one B atom on free-standing monolayer h-BN with a 21.8° tilt boundary of pentagons and heptagons, with B-B bonds, the relaxed defect's two sides differ, and one is called the upper, where it lands from above by HSE06-D3(BJ) on r²SCAN+rVV10 geometries (remark: bonds of the sheet break open; the gap may be that of the cell's other boundary) → calculated band gap at Γ for a periodic sheet of 96 atoms 2.37 eV
one H2 molecule on free-standing monolayer 1H-MoSe2 with a vacancy of one Mo and three of its Se neighbours (cut from the upper face), in its physisorption well on the upper side by r²SCAN+rVV10 (remark: the defect has reconstructed, with an atom moved to another site; the molecule can also react with the sheet) → calculated band gap at Γ for a periodic sheet of 77 atoms 0.89 eV